DFT results

monoclinic AgMgInTe3 (Cm)
functional: DFT-LDA
remark: doubtful
hole effective mass (harmonic mean over directions): 0.160 mₑ

orthorhombic TaNbPd4 (Cmmm)
functional: HSEsol
atomic volume: 15.4 Å^3/atom

Sb3Te4 (P63/m)
functional: GGA-PBEsol
density of states N(E) averaged over approximately EF ± 0.4 eV: 0.533 states/eV per atom

monoclinic Sn2Pb7Si (Cm)
functional: r²SCAN
avg. NN distance at the Pb site (4 neighbors): 2.939 Å

rhombohedral Y5N (R-3m), uniaxially strained by -0.75% along [1-100]
functional: r²SCAN
density of states N(E) averaged over approximately EF ± 0.2 eV: 1.001 states/eV per atom
ΔE vs. the undeformed cell: 0.430 meV/atom
stress along the uniaxial loading direction (positive for tension): -0.674 GPa

cubic Ca6Cd2N (Fm-3m)
functional: HSE
atomic volume: 29.2 Å^3/atom

rhombohedral CSi5 (R32)
functional: r²SCAN
calculated lowest direct bandgap: 1.060 eV

cubic SmIr3B (Pm-3m)
functional: GGA-PBEsol
density of states N(E) averaged over approximately EF ± 0.2 eV: 2.025 states/eV per atom
spin polarization near EF: 74.45 %
maximum site-projected spin moment: 5.133 μ_B

tetragonal Na2CdGeS4 (I-42m)
functional: PET-MAD-S 1.6 (machine-learned potential)
remark: without LO-TO splitting
highest Γ-point phonon frequency: 379 cm⁻¹

monoclinic K3NaAu2As2 (Pm), at 8 GPa
functional: HSE
calculated band gap: 1.06 eV

Nb4B2TiSe (P-6m2)
functional: r²SCAN
calculated density: 7.059 g/cm^3
mean NN distance: 2.395 Å
lattice constant a: 3.283 Å
c: 13.11 Å
avg. NN distance at the Ti site (12 neighbors): 3.093 Å

trigonal H2Hg2O3 (P-3m1), using the H2Cd2O3 cell parameters
functional: BEEF-vdW
density of states N(E) averaged over approximately EF ± 0.2 eV: 0.284 states/eV per atom
elastic stiffness c11: 83.21 GPa
elastic stiffness c12: 57.59 GPa
elastic stiffness c13: 29.10 GPa
elastic stiffness c33: 59.72 GPa
elastic stiffness c44: -1.14 GPa